Computed values

gaseous [GaMe2(NMe2)]2 by PBE0-D3(BJ) → Ga-C distance (centre to ligand) 1.969 Å, Ga-N distance (centre to ligand) 2.032 Å, intrinsic atomic orbital charge on the central Ga 0.85 e, Bader charge on the central Ga 1.46 e, distance between the two central atoms 2.899 Å
Ga(C2H5)3 + Al(CH3)3 → Ga(C2H5)2(CH3) + Al(C2H5)(CH3)2 (gas-phase ligand exchange) by ωB97X-D3(BJ) → Ga-C distance (reacting bond in the first reactant) 1.98 Å, Ga-C Mayer bond order (reacting bond in the first reactant) 1.01, Hirshfeld charge on the Ga in the first reactant 0.50 e, Al-C distance (reacting bond in the second reactant) 1.96 Å, Al-C Mayer bond order (reacting bond in the second reactant) 1.05, Hirshfeld charge on the Al in the second reactant 0.59 e
gaseous GaMe⁺, doublet, cation of: methylgallium by ωB97X-D3(BJ) → Ga-C distance 2.074 Å
gaseous GaMe2(NMe2), name: (dimethylamido)dimethylgallium by ωB97X-D3(BJ) → Ga-C distance (center to ligand) 1.966 Å, Ga-N distance 1.831 Å, C-Ga-C angle 127 degrees, C-Ga-N angle 116 degrees
gaseous GaEt3(NMe3) by PBE0-D3(BJ) → Ga-C distance (centre to ligand) 1.995 Å, Ga-N distance (centre to ligand) 2.207 Å, intrinsic atomic orbital charge on the central Ga 0.74 e, Bader charge on the central Ga 1.34 e
gaseous [GaMe2(OEt)]2 by PBE0-D3(BJ) → Ga-C distance (centre to ligand) 1.956 Å, Ga-O distance (centre to ligand) 1.961 Å, intrinsic atomic orbital charge on the central Ga 0.97 e, Bader charge on the central Ga 1.54 e, distance between the two central atoms 2.972 Å
gaseous GaMe2(OiPr), name: isopropoxodimethylgallium by ωB97X-D3(BJ) → Ga-C distance (center to ligand) 1.963 Å, Ga-O distance 1.798 Å, C-Ga-C angle 129 degrees, smallest C-Ga-O angle 113 degrees, largest C-Ga-O angle 118 degrees
gaseous Ga(CF3)2⁻, singlet, anion of: bis(trifluoromethyl)gallium by ωB97X-D3(BJ) → Ga-C distance (center to ligand) 2.173 Å, C-Ga-C angle 91 degrees
gaseous Ga(CH2Ph)Cl2, name: (benzyl)dichlorogallium by ωB97X-D3(BJ) → Ga-C distance (center to ligand) 1.950 Å, Ga-Cl distance (center to ligand) 2.132 Å, smallest C-Ga-Cl angle 122 degrees, largest C-Ga-Cl angle 123 degrees, Cl-Ga-Cl angle 115 degrees
reactant-side complex (gas-phase ligand exchange, Ga(CH3)3 + AlI3 → Ga(CH3)2I + Al(CH3)I2), singlet by ωB97X-D3(BJ) → Ga-C distance (bond that the reaction breaks) 2.03 Å, Ga-C Mayer bond order (bond that the reaction breaks) 0.83, Al-I distance (bond that the reaction breaks) 2.47 Å, Al-I Mayer bond order (bond that the reaction breaks) 1.16, Ga-I distance (bond that the reaction forms) 5.34 Å, Ga-I Mayer bond order (bond that the reaction forms) 0.00
silyl-transfer reaction Ga(C2H5)3 + Si2H6 → Ga(C2H5)2(SiH3) + SiH3CH2CH3 in the gas phase by ωB97X-D3(BJ) → Ga-C distance (reacting bond in the first reactant) 1.98 Å, Ga-C Mayer bond order (reacting bond in the first reactant) 1.01, Hirshfeld charge on the Ga in the first reactant 0.50 e, Si-Si distance (reacting bond in the second reactant) 2.33 Å, Si-Si Mayer bond order (reacting bond in the second reactant) 0.95, Hirshfeld charge on the Si at the reaction site in the second reactant 0.2 e
gaseous GaPhCl2, name: dichloro(phenyl)gallium by ωB97X-D3(BJ) → Ga-C distance (center to ligand) 1.923 Å, Ga-Cl distance (center to ligand) 2.131 Å, C-Ga-Cl angle 122 degrees, Cl-Ga-Cl angle 116 degrees
Ga(CH3)3 + Zn(C2H5)2 → Ga(C2H5)(CH3)2 + Zn(C2H5)(CH3) (gas-phase ligand exchange) by ωB97X-D3(BJ) → Ga-C distance (new bond in the first product) 1.98 Å, Ga-C Mayer bond order (new bond in the first product) 0.99, Hirshfeld charge on the Ga in the first product 0.51 e, Zn-C distance (new bond in the second product) 1.94 Å, Zn-C Mayer bond order (new bond in the second product) 1.01, Hirshfeld charge on the Zn in the second product 0.48 e
gaseous GaMeI2⁺, doublet, cation of: diiodo(methyl)gallium by ωB97X-D3(BJ) → Ga-C distance 1.923 Å, Ga-I distance (center to ligand) 2.499 Å, smallest C-Ga-I angle 139 degrees, largest C-Ga-I angle 140 degrees, I-Ga-I angle 80 degrees
gaseous GaMeBr, name: bromo(methyl)gallium by ωB97X-D3(BJ) → Ga-C distance 1.994 Å, Ga-Br distance 2.320 Å, Br-Ga-C angle 115 degrees
gaseous GaMe2(OCH2CF3), name: dimethyl(2,2,2-trifluoroethoxo)gallium by ωB97X-D3(BJ) → Ga-C distance (center to ligand) 1.957 Å, Ga-O distance 1.820 Å, C-Ga-C angle 133 degrees, smallest C-Ga-O angle 112 degrees, largest C-Ga-O angle 115 degrees
gaseous GaMe(OSiH3)⁺, singlet, cation of: methyl(siloxo)gallium by ωB97X-D3(BJ) → Ga-C distance 1.902 Å, Ga-O distance 1.670 Å, C-Ga-O angle 180 degrees
Ga(C2H5)3 + AlCl3 → Ga(C2H5)2Cl + Al(C2H5)Cl2 (gas-phase ligand exchange) by ωB97X-D3(BJ) → Ga-C distance (reacting bond in the first reactant) 1.98 Å, Ga-C Mayer bond order (reacting bond in the first reactant) 1.01, Hirshfeld charge on the Ga in the first reactant 0.50 e, Al-Cl distance (reacting bond in the second reactant) 2.07 Å, Al-Cl Mayer bond order (reacting bond in the second reactant) 1.27, Hirshfeld charge on the Al in the second reactant 0.54 e
gaseous [GaMe2(NH2)]2 by PBE0-D3(BJ) → Ga-C distance (centre to ligand) 1.965 Å, Ga-N distance (centre to ligand) 2.020 Å, intrinsic atomic orbital charge on the central Ga 0.91 e, Bader charge on the central Ga 1.48 e, distance between the two central atoms 2.942 Å
ligand-transfer intermediate in the gas-phase reaction Ga(C2H5)3 + AlCl3 → Ga(C2H5)2Cl + Al(C2H5)Cl2, singlet, with both the old and the new bonds by ωB97X-D3(BJ) → Ga-C distance (bond that the reaction breaks) 2.33 Å, Ga-C Mayer bond order (bond that the reaction breaks) 0.39, Al-Cl distance (bond that the reaction breaks) 2.24 Å, Al-Cl Mayer bond order (bond that the reaction breaks) 0.75, Ga-Cl distance (bond that the reaction forms) 2.39 Å, Ga-Cl Mayer bond order (bond that the reaction forms) 0.48
gaseous GaMe(hfac), name: (hexafluoroacetylacetonato)(methyl)gallium by ωB97X-D3(BJ) → Ga-C distance (center to ligand) 1.923 Å, Ga-O distance (center to ligand) 1.804 Å, smallest C-Ga-O angle 127 degrees, largest C-Ga-O angle 128 degrees, O-Ga-O angle 105 degrees
gaseous Ga(CH2SiMe3)Cl2 by PBE0-D3(BJ) → Ga-C distance (centre to ligand) 1.921 Å, Ga-Cl distance (centre to ligand) 2.133 Å, intrinsic atomic orbital charge on the central Ga 0.84 e, Bader charge on the central Ga 1.48 e
Ga(C2H5)3 + AlH3 → GaH(C2H5)2 + AlH2(C2H5) (gas-phase ligand exchange) by ωB97X-D3(BJ) → Ga-C distance (reacting bond in the first reactant) 1.98 Å, Ga-C Mayer bond order (reacting bond in the first reactant) 1.01, Hirshfeld charge on the Ga in the first reactant 0.50 e, Al-H distance (reacting bond in the second reactant) 1.59 Å, Al-H Mayer bond order (reacting bond in the second reactant) 0.95, Hirshfeld charge on the Al in the second reactant 0.49 e
the gas-phase protolysis Ga(C2H5)3 + HI → Ga(C2H5)2I + C2H6 by ωB97X-D3(BJ) → Ga-C distance (reacting bond in the first reactant) 1.98 Å, Ga-C Mayer bond order (reacting bond in the first reactant) 1.01, Hirshfeld charge on the Ga in the first reactant 0.50 e, H-I distance (reacting bond in the second reactant) 1.61 Å, H-I Mayer bond order (reacting bond in the second reactant) 0.99